DFT results

cinnabar CdTe (P3121) was studied in r2SCANh, where its calculated Eg^dir equals 1.230 eV. As measured, CdTe (zinc blende, F-43m) has a band gap of 1.47 eV (298 K).

Within BEEF-vdW, In2GeI4 (C2/m) is found to have a harmonic average of the effective mass of holes over crystal directions of 0.380 m0.

Within SevenNet-0 (machine-learned potential), Zr4Au3In (P4/mmm) is found to have a lowest optical-branch frequency at the BZ center (negative for an imaginary mode) of 26.73 1/cm.

Li4Ag3AuS4 (C2/m) was studied in DFT (PBEsol) (remark: doubtful), where its average electron effective mass equals 0.42 m0.

Sr2GeO4 (P21/m) (at 6 gigapascals) was studied in DFT (PBEsol), where its calculated Eg^dir equals 3.978 eV.

HgSO4 (Pmn21) was studied in DFT (r2SCAN), where its Debye temperature from elastic constants equals 263.1 K.

Within BEEF-vdW, NaAgTe (P4/nmm) is found to have a heat of formation of -0.55 eV per atom.

Within DFT-LDA, Sr2LaTaO6 (R-3) is found to have a mean atomic volume of 14.7 Å³/atom.

Within PET-OMAD-S (machine-learned potential), InGa3As3N (Pm) is found to have an isotropic aggregate VP of 4.766 km s⁻¹, a S-wave velocity of the polycrystalline material of 2.669 km s⁻¹ and a Debye temperature from elastic constants of 322.6 K.

Within DFT-LDA, Ta3V2 (Fmmm) is found to have an average DOS within approximately ±0.4 eV of the Fermi level of 1.504 states/eV per atom.

Within DFT (PBEsol), Pt2Rh (I4/mmm) is found to have an electron-phonon resistivity at 300 K of 9.1 μΩ cm.

Mg2CdZnSeS3 (Pm) was studied in DFT (r2SCAN), where its static relative permittivity equals 7.8.

Cs2KRbAu2P2 (Pm) was studied in DFT (r2SCAN), where its mean atomic volume equals 32.6 Å³/atom.

CsNa2Sb (Fm-3m) was studied in DFT (PBEsol), where its mean atomic volume equals 31.9 Å³/atom.

Within DFT (PBEsol), T′-La4Ni3O8 is found to have a calculated band gap Eg of 0.00 eV.

BeGaAlSe4 (I-4) was studied in DFT (PBEsol), where its average electron effective mass equals 0.19 m0.

ZnAgCu (P3m1) was studied in r2SCAN+D3(BJ), where its basal-plane ρλ equals 8.421 10⁻¹⁶ Ω m² and its out-of-plane (c-axis) ρλ product equals 7.939 10⁻¹⁶ Ω m².

Within hybrid DFT (HSE06), Mo4MgGeC2 (P-6m2) (remark: doubtful: it includes the strain energy of another functional's geometry) is found to have a heat of formation of -0.03 eV per atom.

Within MS1, TaZnSi2 (P4/mmm) is found to have a mean atomic volume of 14.6 Å³/atom.

MgZn3Se3Te (Amm2) (biaxial ε∥ = +1.5%, (001) plane) was studied in DD-r2SCANH, where its calculated band gap Eg equals 2.66 eV.

CaSn2S3 (I4/mmm) was studied in MN15-L (remark: doubtful: the gap is so narrow that the bands may be inverted), where its harmonic average of the effective mass of holes over crystal directions equals 0.081 m0.

BaRuPb2O6 (R-3) was studied in BLYP, where its calculated band gap Eg equals 0.00 eV.

MgSO4 (Cmcm) (at 7.5 GPa) was studied in DFT (PBEsol), where its Hill-averaged shear modulus GH equals 63.60 GPa, its Young's modulus E in the Hill approximation equals 159.2 GPa, its Hill-averaged Poisson ratio equals 0.252, its isotropic aggregate VP equals 7.652 km s⁻¹ and its S-wave velocity of the polycrystalline material equals 4.407 km s⁻¹.

Within vdW-DF2, NiBi2 (C2/m) (+2.4% uniaxial deformation along [001], cell otherwise fixed) is found to have an average DOS within approximately ±0.2 eV of the Fermi level of 0.493 states/eV per atom.

SrCa3Rh6Mg2 (R3m) was studied in TPSS (remark: doubtful: it includes the strain energy of another functional's geometry), where its heat of formation equals -0.29 eV per atom.

Within PBEsol+DMFT, NbPt3 (P4/mmm) (in the unit cell of MoPt3) is found to have a calculated band gap Eg of 0.00 eV.

L12 Ni3Si (+2% uniaxial deformation along [110], cell otherwise fixed) was studied in GFN1-xTB (tight binding), where its lowest optical-branch frequency at the BZ center (negative for an imaginary mode) equals -83.80 1/cm.

Na3HF2 (Immm) was studied in DFT (PBEsol), where its compression modulus equals 38 GPa.

AuSn2 (Pnnm) was studied in MACE-MPA-0 (machine-learned potential) (remark: doubtful: it relaxed to a cell whose proportions differ from the given one's by over 8%), where its lowest optical-branch frequency at the BZ center (negative for an imaginary mode) equals 36.06 1/cm.

Tl2S (P-3m1) (in the unit cell of Tl2Se) was studied in hybrid DFT (HSE06), where its calculated Eg^dir equals 0.740 eV. In experiments on unstrained Tl2S (R-3), the band gap is 1.0 eV (approximate).

In2AlN3 (P-3m1) (-2.4% biaxial strain in the (0001) plane) was studied in SCAN, where its mean atomic volume equals 10.7 Å³/atom.

double perovskite Ba2ScTaO6 was studied in PET-OMAD-S (machine-learned potential), where its mean atomic volume equals 13.8 Å³/atom.